First-principles data

Crystal	Symmetry	Functional	Result
Al2TiSe4	P-3m1, #164	r2SCAN+rVV10	ΔEf -1.04 eV atom⁻¹
Sc15Hf6Hg4Cd2B36	C2/m, #12	r2SCANh	calculated Eg 0.00 eV
Al3BO6	P21/m, #11	hybrid DFT (HSE06)	calculated Eg^dir 6.57 eV
KHf5Se8 (20-1) surface	C2/m, #12	DFT (r2SCAN)	vacuum work function 2.86 eV